{"compound": "BiSbTe3", "space_group": "No. 10", "system": "gallium dopant on a bismuth site, atomically ordered alloy", "method": "r²SCAN+rVV10 with HSE06 band edges", "remark": "an unsure finite-size correction; spin-orbit coupling matters here, and is left out; a lower state may be missing; a charge may not be stable; this method missed its lab check", "(0/-) defect level above the top of the valence band [eV]": 0.37, "(0/-) defect level below the bottom of the conduction band [eV]": 0.23}
{"compound": "ferroelectric orthorhombic hafnium dioxide", "system": "fluorine–magnesium defect pair (F_O–Mg_Hf), most favourable atomic arrangement for each defect charge", "method": "DFT-HSE06", "remark": "not checked against measurements", "(-/3-) defect level above the top of the valence band [eV]": 5.79, "pressure derivative of the (-1/-3) level position above the valence-band maximum [meV/GPa]": 18, "linear pressure coefficient of E_CBM − ε(-1/-3) [meV/GPa]": -9}
{"compound": "3C-gallium(III) phosphide", "system": "zirconium dopant on a gallium site, spin-polarized, total moment 1 μB at charge state 0 and 2 μB at charge state -1", "method": "DFT-r2SCAN", "remark": "this method missed its lab check", "(0/-) defect level above the top of the valence band [eV]": 1.62, "(0/-) defect level below the bottom of the conduction band [eV]": 0.23}
{"compound": "an extra Ni atom in amorphous Y2O3", "system": "mean over cells' lowest sites", "method": "HSE06 on r²SCAN geometries", "remark": "not checked against measurements; a learned potential made the glass", "(3+/2+) defect level above the top of the valence band [eV]": 0.66, "(2+/+) defect level above the top of the valence band [eV]": 2.51}
{"compound": "GaAl7N8", "space_group": "No. 8", "system": "calcium dopant on a gallium site, atomically ordered alloy", "method": "DD-RSH-CAM", "remark": "a lower state may be missing; this method missed its lab check", "(2+/+) defect level above the top of the valence band [eV]": 0.43, "(2+/+) defect level below the bottom of the conduction band [eV]": 5.55, "(+/0) defect level above the top of the valence band [eV]": 1.04, "(+/0) defect level below the bottom of the conduction band [eV]": 4.95, "(0/-) defect level above the top of the valence band [eV]": 1.67, "(0/-) defect level below the bottom of the conduction band [eV]": 4.32}
{"compound": "hafnium zirconate", "space_group": "No. 7", "system": "tungsten–hydrogen defect pair (W_Hf–H_i), total magnetization (μB): 2 for q = +1, 1 for q = 0, metastable minimum for q = 0", "method": "DFT-r2SCAN", "remark": "this method missed its lab check", "(+/0) defect level above the top of the valence band [eV]": 4.09, "(+/0) defect level below the bottom of the conduction band [eV]": 0.38}
{"compound": "InAl3P4", "space_group": "No. 215", "system": "germanium dopant on a phosphorus site, atomically ordered alloy", "method": "r²SCAN with HSE06 band edges", "remark": "the host's gap may be too narrow; this method missed its lab check", "(+/0) defect level above the top of the valence band [eV]": 0.28, "(+/0) defect level below the bottom of the conduction band [eV]": 2.12, "(0/-) defect level above the top of the valence band [eV]": 0.85, "(0/-) defect level below the bottom of the conduction band [eV]": 1.55}
{"compound": "Ni on W's site beside an adatom of H in free-standing monolayer 2H-WSe2", "method": "DFT-HSE06", "remark": "such values missed their lab check", "(-/2-) defect level above the top of the valence band [eV]": 2.30, "(-/2-) defect level below the bottom of the conduction band [eV]": -0.23, "ε(-1/-2) vs. vacuum [eV]": -3.17}
{"compound": "wurtzite gallium(III) nitride", "system": "tin–vacancy defect pair (Sn_Ga–V_N), most favourable atomic arrangement for each defect charge", "method": "DFT-r2SCAN", "remark": "not checked against measurements", "(+/0) defect level above the top of the valence band [eV]": 2.04, "pressure derivative of the (+1/0) level position above the valence-band maximum [meV/GPa]": -5, "linear pressure coefficient of E_CBM − ε(+1/0) [meV/GPa]": 41}
{"compound": "zinc-blende GaSb", "space_group": "F-43m", "system": "Zn on Ga's site next to a vacancy of Sb, in its lowest form at each charge", "method": "DD-r²SCAN", "remark": "one charge would lose its carrier to a band; not checked against measurements", "(2+/0) defect level above the top of the valence band [eV]": -0.02, "pressure derivative of the (+2/0) level position above the valence-band maximum [meV/GPa]": -131, "linear pressure coefficient of E_CBM − ε(+2/0) [meV/GPa]": 276}
{"compound": "4H-carborundum", "system": "boron dopant on a silicon site complexed with a vanadium dopant on a silicon site, most favourable atomic arrangement for each defect charge", "method": "DFT-r2SCAN", "remark": "the pair may not be bound; not checked against measurements", "(-/2-) defect level above the top of the valence band [eV]": 2.23, "pressure derivative of the (-1/-2) level position above the valence-band maximum [meV/GPa]": 16, "linear pressure coefficient of E_CBM − ε(-1/-2) [meV/GPa]": -13}
{"compound": "MgZn3Se4", "space_group": "No. 215", "system": "cobalt dopant on a zinc site, atomically ordered alloy", "method": "r²SCAN with HSE06 band edges", "remark": "not converged with the cell's size; less sure for a partly filled d or f shell; a charge may not be stable; the host's gap may be too narrow; this method missed its lab check", "(+/0) defect level above the top of the valence band [eV]": 0.06, "(+/0) defect level below the bottom of the conduction band [eV]": 2.58}